Calculated properties

With r2SCAN, we obtain for Ga2AlBP4 (space group R3m, rhombohedral) (-0.75% biaxial strain in the (11-20) plane) an energy relative to the unstrained structure of 1.419 meV/atom and an average in-plane normal stress (+ tensile, − compressive) of -1.681 GPa.
Calculations on Si2CN4 (space group Aea2, orthorhombic) (+0.75% shear strain between [001] and [100]) with LDA yield an energy relative to the unstrained structure of 0.194 meV/atom and a shearing stress (τ) of 0.613 GPa.
With GFN1-xTB (tight binding), we obtain for In2AlP2As (space group I-4m2, tetragonal) (+1.6% biaxial strain in the (001) plane, other dimensions held) an energy relative to the unstrained structure of 5.491 meV/atom and an average in-plane normal stress (+ tensile, − compressive) of 2.144 GPa.
Calculations on SiCN2 (space group Pmn21, orthorhombic) (+2% biaxial strain in the (001) plane) with PBEsol yield an energy relative to the unstrained structure of 10.11 meV/atom and an average in-plane normal stress (+ tensile, − compressive) of 8.821 GPa.
Calculations on HfSiO4 (space group I41/amd, tetragonal) (+2% biaxial strain in the (100) plane, other dimensions held) with r2SCAN+SOC yield an energy relative to the unstrained structure of 16.00 meV/atom and an average in-plane normal stress (+ tensile, − compressive) of 11.33 GPa.
Calculations on Zn3WN4 (space group I-42m, tetragonal) (-1% biaxial strain in the (100) plane) with LDA yield an energy relative to the unstrained structure of 1.453 meV/atom and an average in-plane normal stress (+ tensile, − compressive) of -1.995 GPa.
Calculations on PtSBr2 (space group P21/m, monoclinic) (-2% biaxial strain in the (100) plane) with LDA yield an energy relative to the unstrained structure of 3.570 meV/atom and an average in-plane normal stress (+ tensile, − compressive) of -1.298 GPa.
With PET-MAD-S 1.6+D3(BJ) (machine-learned potential), we obtain for AcHgO6I (space group P312, trigonal) (+2% biaxial strain in the (10-10) plane) an energy relative to the unstrained structure of 4.095 meV/atom and an average in-plane normal stress (+ tensile, − compressive) of 2.079 GPa.
Calculations on Rb2SCl6 (space group Fm-3m, cubic) (+1% uniaxial strain along [111]) with r2SCAN yield an energy relative to the unstrained structure of 0.214 meV/atom and a uniaxial normal stress (compression negative) of 0.249 GPa.
With PET-OMat-S (machine-learned potential), we obtain for sinoite (Si2N2O) (-1.5% uniaxial strain along [001]) an energy relative to the unstrained structure of 2.631 meV/atom and a uniaxial normal stress (compression negative) of -4.597 GPa.
With SevenNet-l3i5 (machine-learned potential), we obtain for ZnWN2 (space group P63/mmc, hexagonal) (-2.25% biaxial strain in the (10-10) plane) an energy relative to the unstrained structure of 7.151 meV/atom and an average in-plane normal stress (+ tensile, − compressive) of -11.44 GPa.
With HSE06, we obtain for CaSnS2 (space group P4/mmm, tetragonal) (-1.5% biaxial strain in the (001) plane) an energy relative to the unstrained structure of 5.554 meV/atom and an average in-plane normal stress (+ tensile, − compressive) of -2.496 GPa.